According to DFT-r2SCAN, CrFe3Zr2 in P63/mmc has an enthalpy of formation of -0.1 eV/atom.
According to DFT-r2SCAN, H6IrNaRb2 in Fm-3m has a dNN(Ir–H) of 1.69 angstrom, a dNN(Na–H) of 2.46 angstrom and a dNN(Rb–H) of 2.96 angstrom.